Calculations on Mn₉Zn₃O₁₆ (space group C2, no. 5) with PBE+U yield an E_f of -2.00 eV/atom.
With SevenNet-0+D3(BJ) (machine-learned potential), we obtain for demicheleite-(Cl) (bismuth sulfochloride) (biaxial ε∥ = +0.5%, (001) plane) a strain-induced change in total energy of 0.109 meV per atom and a half-trace of the in-plane stress tensor (compression negative) of 0.137 GPa.
With DFT-PBE, we obtain for Ga₂AlNP₂ (space group Imm2, no. 44) a longest P–neighbour distance in the first coordination sphere of 2.339 angstrom.
With r2SCAN+rVV10, we obtain for Li₂FeCoP₂ (space group P4̄m2, no. 115) ((001) in-plane biaxial strain of +1%, no out-of-plane cell relaxation) (remark: doubtful: the average over energy may be far from the value at the Fermi level itself, and can even change the other way) a density of electronic states g(E) within roughly 0.2 eV on either side of the Fermi level of 0.219 states/eV per atom.
With DFT-PBEsol, we obtain for SrSnTi₂O₆ (space group P4/mmm, no. 123) a theoretical electronic band gap of 1.49 eV.
Calculations on HfZr2TiO8 (space group Pm) (+3% biaxial strain in the (001) plane) with DFT-PBE yield an electron band mass of 1.21 m₀.
With HSE06@PBE, we obtain for HgZnS₂ (space group P2, no. 3) a theoretical min. direct gap of 1.427 eV.
With r2SCAN+rVV10, we obtain for Y2ZrSiO7 (space group Cm) a theoretical min. direct gap of 5.244 eV.